## MgInTe2 (R-3m, No. 166)
r²SCAN+rVV10 results
formation energy: -0.58 eV per atom

## K2Nb6P3S6 (Pmc21, No. 26)
r2SCAN results
density: 4.59 g/cm³
energy above competing phases: -3 meV/atom
cohesive energy: 5.34 eV/atom
states at Fermi level: 0.17 per eV per atom

## TiV2ZnC2 (P63/mmc, No. 194)
r2SCAN results
computed band gap: 0.00 eV

## LaLu2O3N (Pnma, No. 62)
r2SCAN results
volume: 13.7 Å³ per atom

## Y4CuZn3 (Im-3m, No. 229)
r2SCAN results
bulk modulus: 67 GPa

## CrB-type TaB, (001) surface plane
PBEsol results
work function: 3.71 eV
lab value: TaB (Cmcm): work function = 2.9 eV

## CaNd6N7 (R-3, No. 148)
r2SCAN results
density: 7.03 g/cm³
energy above competing phases: 40 meV/atom
states at Fermi level: 0.55 per eV per atom

## Ca2DyNbO6 (Pc)
r²SCAN, of the electrons alone, at long wavelengths results
birefringence: 0.060
refractive index: 2.040

## CdAl4As2Se4 (C222, No. 21)
HSE06 results
computed band gap: 2.41 eV

## stannite Cu2HgSiTe4 (I-42m), (103) surface
r2SCAN results
surface energy: 0.38 J/m²

## Sn2TeI2 (R-3m, No. 166)
HSE06 results
computed band gap: 1.27 eV

## GdY16ScGa6O36 (Cm, No. 8), (001) surface plane
r2SCAN results
surface energy: 1.46 J/m²

## Mo15N16 (Cm, No. 8), (20-1) surface plane
r2SCAN results
surface energy: 2.27 J/m²

## LiCdAl3P4 (P-43m, No. 215)
r2SCAN results
formation energy: -0.63 eV per atom

## La2MnTaO6 (P21/c, No. 14)
r2SCAN results
shear modulus: 58 GPa
Young's modulus: 156 GPa

## Mg2Pd5Si (Pbam, No. 55)
HSE06 results
computed band gap: 0.00 eV